Computed values

With HSE06, we obtain for a Pd atom occupying a Ga lattice site (Pd<sub>Ga</sub>) in beta-Ga<sub>2</sub>O<sub>3</sub> in #12 (charge -1, spin 1, on the Ga site with 6 O at a mean 2.00 Å, about Cs symmetry, nucleus: Pd with 6 O at 2.12 to 2.24 Å, part of the defect and with the most spin) (remark: transition-metal guests' couplings missed their lab check; the orbital term is left out, and may be large) a ¹⁰⁵Pd hyperfine tensor eigenvalue of smallest absolute value of 95.5 MHz, a ¹⁰⁵Pd principal hyperfine constant A<sub>2</sub> (middle in magnitude) of 101 MHz, a palladium-105 principal hyperfine constant largest in magnitude of 109 MHz and a core-polarization contribution to the ¹⁰⁵Pd Fermi-contact hyperfine term of 26.1 MHz.